Simulation summary

NaTl-type LiCd, Hg_Cd defect, Hg doping level: 6.25% by PBEsol => lattice constant a 6.591 Å, mean distance from the doped site to its 8 nearest neighbours 2.848 Å, change in volume per atom -0.291 %
TiVGe2Si2 in C2 by PBEsol => lattice constant a 4.774 Å, lattice constant b 8.254 Å, lattice constant c 4.888 Å, density 5.924 g/cm³, mean distance to the nearest neighbour 2.532 Å, β of the conventional cell 119.1 °
TaW3Se8 in Pmm2, No. 25 by PBE+D3(BJ) => lattice constant a 3.317 Å, lattice constant b 12.67 Å, lattice constant c 5.751 Å
W4S4Se3Te in Pm, No. 6, Cr_W defect (site 2 of 4), Cr doping level: 12.5% by r²SCAN+rVV10 => lattice constant a 5.608 Å, lattice constant b 3.257 Å, lattice constant c 13.11 Å, mean distance from the doped site to its 6 nearest neighbours 2.403 Å, change in volume per atom -0.924 %
BaAg2S2 in P-3m1, K substituting for Ba, 16.7% K by PBEsol => lattice constant a 4.267 Å, lattice constant c 7.186 Å, mean distance from the doped site to its 6 nearest neighbours 3.123 Å, change in volume per atom -0.628 %
Ba2YTi3O8 in P4/mmm, No. 123 by PBE => lattice constant a 3.992 Å, lattice constant c 11.55 Å
Sn3SSe5, ultrathin sheet by r²SCAN => lattice constant a 6.595 Å, lattice constant b 11.43 Å, mean distance to the nearest neighbour 2.659 Å, height between the outermost atoms 3.163 Å, mean distance from S to its 3 nearest neighbours 2.599 Å
TaAl in P4/mmm, No. 123 by PBEsol => lattice constant a 2.809 Å, lattice constant c 4.160 Å, density 10.52 g/cm³, mean distance to the nearest neighbour 2.809 Å, shortest distance between two atoms 2.809 Å
SrSbSe3 in R-3 by PBE+D3(BJ) => lattice constant a 7.181 Å, lattice constant c 21.13 Å, density 4.711 g/cm³, mean distance to the nearest neighbour 2.632 Å, mean spacing of the layers 7.045 Å
TiZrCN in P4/mmm, No. 123, Nb_Ti defect, substituted fraction x = 1/8 by r²SCAN => lattice constant a 3.210 Å, lattice constant c 4.441 Å, mean distance from the doped site to its 6 nearest neighbours 2.280 Å, change in volume per atom 0.428 %
MoSTe in P-3m1, No. 164, N_S defect, (0001) biaxial strain ε_∥ = -0.8% (ordered-cell indexing), 1 of 8 sublattice sites by PBE+D3(BJ) => lattice constant a 3.292 Å, lattice constant c 12.95 Å, mean distance from the doped site to its 3 nearest neighbours 1.994 Å, change in volume per atom -0.304 %
SnSiO4 in C222_1, No. 20, Ga_Si defect, substituted fraction x = 1/4 by PBE => lattice constant a 7.501 Å, lattice constant b 7.548 Å, lattice constant c 7.621 Å, mean distance from the doped site to its 4 nearest neighbours 1.851 Å, change in volume per atom 2.986 %